First-principles data

According to optB88-vdW, Ru<sub>Si</sub> in thortveitite-type YDS (1 out of 6) (remark: doubtful: it includes the strain energy of another functional's geometry) has a substitution energy of 7.9 eV.
According to HSE06, Mg<sub>7</sub>ZnO<sub>8</sub> (space group No. 8) has a calculated largest energy gap near the Fermi level of 4.626 eV and a calculated energy separation between the highest filled and lowest empty states of 4.626 eV.
According to PET-OMat-S (machine-learned potential), ScAg<sub>8</sub> (space group No. 139) has an average volume per atom of 18 Å^3/atom.
According to MACE-MPA-0 (machine-learned potential), NiPd<sub>2</sub>Si<sub>4</sub> (space group No. 12) has a transverse sound velocity v<sub>t</sub> of the polycrystalline aggregate of 2.543 km/s and a θ<sub>D</sub> from the mean sound velocity of 347.1 K.